DFT results

transition-state theory on optB88-vdW//r²SCAN+rVV10 (no better than guessing on published processes) run on bare Mo(110) versus dried amorphous SiO2, with strained, exposed Si and 1.4 free OH per nm², initial uptake of MoO2Cl2 after the inhibitor aniline (100 Pa; a layer with a one-molecule gap in each cell wherever it stays), precursor gas at 10 Pa (remark: r2SCAN+rVV10 missed its lab check on sticking probabilities; first steps on ideal surfaces, not a film's selectivity; one patch of a glass that a learned potential made; the slab has a lower form; this approach missed its lab check on selectivity; uptake on Mo(110) may be too high; uptake on dried SiO2 is rough) finished: log10 of the uptake rate on Mo(110) over that on dried SiO2 (250 °C) = 0.5